Computed values

[DFT-HSE06] trigonal magnesium tetrahydroaluminate (MgAl2H8) (P-3m1), two-dimensional structure, 3 layers: valence band maximum below the vacuum level = 8.60 eV
[PBE0@PBE] In3Al2GaSe4Te2, sheet: valence band maximum below the vacuum level = 6.45 eV
[DFT-PBEsol] carbon (C), substitutional Si atom in a sheet, 1 in 32 (remark: doubtful): valence band maximum below the vacuum level = 4.32 eV
[HSEsol] Ge5SSe2Te2 (Cm), (010) surface, 4.0 Å film: valence band maximum below the vacuum level = 5.48 eV
[DFT-PBE] PtPdSe2TeS, two-dimensional structure (remark: doubtful): valence band maximum below the vacuum level = 5.28 eV
[HSE06@PBE] (10-10)-oriented hexagonal gallium(III) nitride surface, 11.2 Å film: valence band maximum below the vacuum level = 6.54 eV [measured: GaN (P63mc): ionisation energy 7.5 eV (p-type; sum of electron affinity and band gap)]
[DFT-PBEsol] (11-20)-oriented rhombohedral GeSnPCl surface (R3m), 7.8 Å film: valence band maximum below the vacuum level = 4.67 eV
[PBE0@PBE] 3R-molybdenum(IV) telluride, two-dimensional structure, 3 layers (remark: doubtful): valence band maximum below the vacuum level = 5.25 eV [measured: MoTe2 (P63/mmc): ionisation energy 4.9 eV ((0001) face, photoemission)]
[PBE0@PBE] CdZnSSe (P3m1), (11-20) surface, 4.1 Å film: valence band maximum below the vacuum level = 7.24 eV
[DFT (LDA)] HfO2 (P42/nmc), (100) surface, 8.8 Å film: valence band maximum below the vacuum level = 5.39 eV
[DFT-r2SCAN] MgZnO2 (P3m1), (11-20) surface, 9.8 Å film: valence band maximum below the vacuum level = 5.84 eV
[PBE+D3(BJ)] low cristobalite (silicon dioxide), (100) face, 5.0 Å film: valence band maximum below the vacuum level = 8.55 eV [measured: SiO2 (amorphous): ionisation energy 9.4 eV]